Computed values

trigonal Ga4P3As (P3m1), (11-20) in-plane biaxial strain of +0.5% by PET-MAD-S 1.6 (machine-learned potential) → energy relative to the unstrained cell 0.546 meV/atom, mean in-plane stress, positive in tension 0.830 GPa
orthorhombic Sn4SSe3 (Pmmm) by r2SCAN → energy of formation -0.40 eV per atom
tetragonal La-Y-Ag compound LaY3Ag2 (P4/mmm) by PBEsol → elastic constant C33 68.51 GPa, elastic constant C44 36.05 GPa, Drude plasma energy (mean over directions) 3.626 eV, Drude plasma energy (in the basal plane) 3.894 eV, resistivity times mean free path, ρλ (mean over directions) 14.07 10⁻¹⁶ Ω m², resistivity times mean free path, ρλ (in the basal plane) 11.90 10⁻¹⁶ Ω m²
tetragonal Sc2HfInC (scandium hafnium indium carbide) (P4/mmm) by vdW-DF-cx → density of states within about 0.2 eV of the Fermi level 0.406 states/eV per atom, shear modulus (Hill average) 95.55 GPa, Young's modulus (Hill average) 226.9 GPa, elastic constant C11 250.4 GPa, elastic constant C12 45.09 GPa, elastic constant C13 49.35 GPa
Al5As4Sb (I-4m2) by PBEsol (remark: without LO-TO splitting) → top optical phonon 374 cm⁻¹
orthorhombic In3AlSbAs3 (Pmm2), cell parameters taken from In3AlSbP3 by r2SCAN (remark: without LO-TO splitting) → top optical phonon 366 cm⁻¹
orthorhombic Mn-Fe-Ir-Sn compound MnFeIrSn (Pmmm) by PBEsol (remark: without LO-TO splitting) → top optical phonon 256 cm⁻¹
trigonal Ga2AlP2As (P-3m1), at 3 GPa by r2SCAN → volume 16.8 Å³ per atom